DFT results

clean In₂O₃(111) (bixbyite, space group Ia-3), surface In atom (bonded to 5 O, and to Cl of the adsorbate; 0.8 Å below the adsorbate-free surface's top heavy atom; one of 2 alike) beside reacted SiCl4 (split into Cl3Si (on O) and Cl (on In)), surface coverage 0.56 nm⁻²; PBEsol ΔSCF on r2SCAN+rVV10 geometries (remark: its lab check passed, but had no case like this; other products may be lower); core-level In 3d5/2 binding-energy shift (relative to the substrate's own line) -0.02 eV